Calculated properties

Task: estimate the PET-OMat-S (machine-learned potential) result for In5Sb2PS3 [Pmm2].
Answer: E_f -0.28 eV atom⁻¹

Task: estimate the HSEsol result for the (010) surface of Zn2Hg3Se2Te3 [Cm] (8.7 Å slab).
Answer: electron affinity 4.03 eV

Task: estimate the HSE result for the (010) surface of FeRuLa2Si4 [Amm2] (4.2 Å slab).
Answer: work function φ 3.64 eV

Q: What does HSE03 give for Y2Ni2Cu3 [C2/m]?
A: The electronic DOS in a window of about ±0.4 eV centered on the Fermi energy is 0.448 states/eV per atom.

Task: estimate the rev-vdW-DF2 result for a (001) film of VHf4C5 (film thickness ~11 Å, {100}-oriented with respect to the parent cubic axes).
Answer: work function φ 4.18 eV

Task: estimate the HSE result for PtK2RbO4 [I-4m2] (remark: doubtful: it includes the strain energy of another functional's geometry).
Answer: E_f -0.83 eV atom⁻¹

Q: What does HSE give for SnZnPSb [Cc]?
A: The computed largest energy gap near the Fermi level is 0.944 eV and the computed E_gap (HOMO-LUMO) is 0.944 eV.

Q: What does HSE give for the (110) surface of La2Ni [C2/m] (7.0 Å film) (remark: doubtful: the cells may differ in a second way, such as a distortion that only some of them made, so their differences needn't come from the stated change)?
A: The work function φ is 2.59 eV.

Task: estimate the GGA-PBEsol result for the (100) surface of CrP2 [C2/m] (7.1 Å film).
Answer: work function φ 4.69 eV

Task: estimate the r²SCAN result for a Cd-on-Ti substitution (Cd(Ti)) in delta′-Ti2N [I4_1/amd] (substitution level 1/20).
Answer: substitution energy E_sub 3.60 eV

Task: estimate the vdW-DF2 result for the (010) surface of B5PAs2Sb2 [Imm2] (6.9 Å slab).
Answer: electron affinity 4.63 eV

Q: What does DFT-LDA give for PtNi3 [P6_3/mmc]?
A: The net magnetization is 0.58 Bohr magnetons per atom.
As measured, Ni0.75Pt0.25 (alloy) has a saturation moment per atom of 0.44 μB.

Task: estimate the GGA-PBEsol result for neutral Ga on the Sb site (Ga(Sb)) (site 5 of 5) in AlGa4Sb5 [Cm] (pure-element reservoirs, 30-atom supercell) (remark: doubtful).
Answer: formation energy 1.00 eV

Task: estimate the PET-OMat-S (machine-learned potential) result for neutral Pt on the Cu site (Pt(Cu)) (next to 3 Al, 6 Cu and 3 Pt) in AlCu3Pt [R3m] (pure-element reservoirs, 35-atom supercell).
Answer: formation energy -0.82 eV

Task: estimate the BEEF-vdW result for the (010) surface of MoTa3 [P2_1/m] (9.2 Å slab).
Answer: electronic DOS in a window of about ±0.2 eV centered on the Fermi energy 0.942 states/eV per atom

Task: estimate the GGA-PBEsol result for the (100) surface of InRu3Sc2 [Cmmm] (4.4 Å slab).
Answer: surface formation energy 1.94 J m⁻²

Q: What does r²SCAN give for the (10-10) surface of Ca3PdAl3Ge2 [P-62m] (6.0 Å film)?
A: The work function φ is 3.35 eV.

Q: What does HSE06+D3(BJ) give for a sheet of MoNbSe3Te [Pmn2_1] (1-layer-thick film)?
A: The computed energy gap is 0.00 eV.

Q: What does r²SCAN give for a Ge-on-In substitution (Ge(In)) in InMn4Nb [F-43m] (substitution level 1/4) (remark: doubtful)?
A: The substitution energy E_sub is 1.65 eV.

Q: What does HSE give for the neutral Nb vacancy (V(Nb)) in AlNbHf2 [P4/mmm] (pure-element reservoirs, 32-atom supercell) (remark: doubtful: it includes the strain energy of another functional's geometry)?
A: The formation energy is 1.08 eV.

Task: estimate the r²SCAN result for Mn3Nb2Si [P6_3/mmc].
Answer: polycrystalline shear wave velocity 3.847 km s⁻¹ and elastic Debye temperature θ_D 532.0 K

Task: estimate the PET-MAD-S 1.6 (machine-learned potential) result for Sn5STe4 [R-3m].
Answer: modulus of rigidity (Hill average) 21.36 GPa, Young's modulus E in the Hill approximation 54.47 GPa, elastic stiffness coefficient c11 67.56 GPa, elastic stiffness coefficient c12 23.23 GPa, elastic stiffness coefficient c13 31.19 GPa and elastic stiffness coefficient c33 56.68 GPa

Task: estimate the PET-OMat-S (machine-learned potential) result for Cd4STe3 [P-43m].
Answer: volume 33.6 Å³ per atom

Task: estimate the HSE result for a (010) film of MoW2Ta (thickness ≈ 11 Å, indices referred to the ordered cell, Ru substituted for the outermost Mo).
Answer: work function φ 4.65 eV

Task: estimate the HSE result for the neutral Ba vacancy (V(Ba)) (next to 1 Ag and 2 Rh) in AgRh3Ba8 [R-3m] (pure-element reservoirs, 24-atom supercell) (remark: doubtful: it includes the strain energy of another functional's geometry).
Answer: formation energy 1.17 eV

Q: What does TASK give for a (001) film of PbBa4At4 (thickness ≈ 11 Å, indices referred to the ordered cell, Cl substituted for the outermost At)?
A: The electron affinity is 0.32 eV.

Q: What does PBEsol+SOC give for the (110) surface of FePt5Zn4 [P4/mmm] (4.0 Å film) (remark: doubtful: it includes the strain energy of another functional's geometry)?
A: The surface formation energy is 1.96 J m⁻².

Q: What does rVV10 give for a sheet of AlInCl6 [C2] (2L)?
A: The electron affinity is 4.50 eV.

Q: What does PBE0 give for a neutral H vacancy (site 1 of 3) in LiH3NI [P21] (24-atom cell) (remark: doubtful: differences from other cells or methods may come from unequal k-meshes, smearings or other settings)?
A: The largest local magnetic moment (spin contribution) is 0.641 μ_B.

Task: estimate the vdW-DF3-opt2 result for a Sb-on-Pt substitution (Sb(Pt)) in A15 PtV3 [Pm-3n] (substitution level 1/8) (remark: doubtful: it includes the strain energy of another functional's geometry).
Answer: substitution energy E_sub 1.13 eV

Task: estimate the DFT-LDA result for ZrSHBr [R3m].
Answer: average electron effective mass 0.81 m₀

Task: estimate the HISS result for a Cd-on-Ga substitution (Cd(Ga)) in a sheet of BiSb2GaSe6 (substitution level 1/4).
Answer: computed largest energy gap near the Fermi level 1.115 eV and largest local magnetic moment (spin contribution) 0.072 μ_B